Simulation summary

* WSi2 (C11b), (114)[1-10] symmetric tilt GB, Ru on W site, one solute per 0.82 nm² of GB, occupying the most loosely packed W site: r2SCAN (remark: not checked against measurements) segregation energy from a substitutional site in bulk WSi2 (negative if bound) -0.87 eV